Calculations on H interstitial near the interface between Al2O3 and In-terminated InAs(001) (2.1 Å into the InAs from interface 2, the lower cation-terminated (001) face of InAs against Al2O3, bonded to 1 As at charge +1, bonded to 1 In at charge -1) with r2SCAN (remark: one site in one model; one charge is only metastable; includes a wider rearrangement of the stack; not converged with the cell's size; a charge may be bound only by the small cell; the same calculation in HSE06 missed its lab check) yield a transition level above valence band of InAs (+1/0) of 0.88 eV and a transition level above valence band of InAs (0/-1) of 0.40 eV.